First-principles data

With PBEsol ΔSCF on r2SCAN+rVV10 geometries, we obtain for an F atom (in F5W; bonded to W; F-W 1.91 Å; one of 3 alike) of reacted WF6 (split into F5W (on Si) and F (on Si)) on pristine NiSi(010) in the Pnma setting with b as the smallest lattice parameter (adsorbed at a surface density of 0.89 × 10¹⁴ per cm²) (remark: its lab check passed, but had no case like this; the thin slab distorts; the surface is metastable, as it has a lower form; other products may be lower) an EB(F 1s) (EF = 0, calibrated to one experimental line) of 684.41 eV. With r2SCAN+rVV10, we obtain for Al_Hf at the 180° domain wall on (100) in polar orthorhombic HfO2 (space group Pca2_1) (with the tetragonal pattern reversed and the polar layers in register, charge -1, defect at (0, 0, 0) of the non-polar parent's cell, one defect per 51 Å² of wall) a smallest Al bond length, most stable domain-wall configuration of 1.83 Å, a Bader atomic charge of Al in the minimum-energy configuration at the domain wall of 2.59 e, a d_min(Al) in the preferred domain of 1.89 Å and a q_Bader(Al) in the preferred domain of 2.59 e. Calculations on dissolved Pt in ruthenium aluminide (Pm-3m) (chemical-potential range limited by precipitation of the pure elements or by vacancies forming spontaneously, without other compounds as competing phases) with optB86b-vdW on r2SCAN geometries (remark: the same calculation in r2SCAN missed its lab check; this route is in doubt) yield an equilibrium activation energy for diffusion by the Al vacancy mechanism, relative to its most stable site (Ru-rich limit) of 7.18 eV and a Q (V_Al mechanism, equilibrium, Al-rich, from the most stable site) of 10.95 eV. Calculations on the gas-phase dissociation TaCl4(OtBu) → TaCl4 + OtBu with ωB97M-V//ωB97X-D3(BJ) (remark: not checked against measurements) yield a bond dissociation energy (BDE) at 0 K of 4.21 eV.